Simulation summary

BaAu (Pm-3m) was studied in BEEF-vdW, where its bulk modulus B equals 30 GPa. Ta4Pd3Au (Pm) (+0.5% biaxial strain parallel to (100)) was studied in DFT-HSE06, where its density of electronic states g(E) within roughly 0.2 eV on either side of the Fermi level equals 0.506 states/eV per atom.